Computed values

MnAuZn (Pnma) was studied in r2SCAN, where its magnetic moment equals 1.40 μB/atom.